Simulation summary

compound  space group  case  theory  remark  total magnetic moment per atom [μ_B/atom]  measured
Ru₃Ge  No. 221  -  DFT-r2SCAN  doubtful  0.65  -
FeSrNO₂  No. 123  -  DFT-r2SCAN  -  0.56  -
Fe₄ScY  No. 216  -  PBE+rVV10L  -  0.91  -
Ni2In-type SnMn₂  -  -  DFT-PBEsol  -  1.95  saturation moment per atom 0.9 μB
MnFeSSe  No. 160  +2.4% (10-10) biaxial strain  HSEsol  -  1.25  -
MnZn3  Pm-3m  -  RPBE  -  0.49  -
LiNbO3-type PbNiO₃  -  -  PBE+U  -  0.00  -
VTaO₄  No. 65  pressure: 5 GPa  DFT-PBEsol  -  0.32  -
Nb2TiVSe8  C2/m  -0.75% biaxial strain in the (001) plane  DFT-r2SCAN  -  0.22  -
MnS (manganese(II) sulfide)  No. 36  uniaxially strained by +0.75% along [100]  DFT (LDA)  -  0.00  -
Bi₂NiS₂Te₂  -  two-dimensional crystal  LDA (VWN)  -  0.19  -
FeNiGe  P63/mmc  +0.8% biaxial strain in the (11-20) plane  LDA (VWN)  -  0.73  -